Computed values

| Formula | Space group | System | Functional | Result |
|---|---|---|---|---|
| Mg-Cr-Rh compound Mg₅CrRh₆ | Immm, orthorhombic | (001)-oriented surface, outermost layer Mg₂Rh₂, subsurface MgCrRh₂ | DFT (r2SCAN) | average surface stress (f_xx + f_yy)/2 (positive in tension) 1.2 N/m |
| Rb4Th2(P2Se6)3 | P-1 | Th vacancy, site 2i at 0.19 0.78 0.28 | hybrid DFT (HSE06) | charge-state transition level (0/-1) referenced to the VBM 1.07 eV; charge-state transition level (0/-1) under the CBM 1.27 eV; charge-state transition level (-1/-2) referenced to the VBM 1.08 eV; charge-state transition level (-1/-2) under the CBM 1.25 eV |